Calculated properties

formula	system	method	Wiberg bond order from In to the ligand's amide N	lowest Wiberg bond order from In to water	highest Wiberg bond order from In to water
aqueous-phase [In(C4H4NO2)(H2O)5]2+	octahedral, singlet, ligand bound by 1 amide N; ligand, in any protonation state: succinimidate	ωB97M-V/SMD//B3LYP-D4 with no outer waters	0.45	0.30	0.33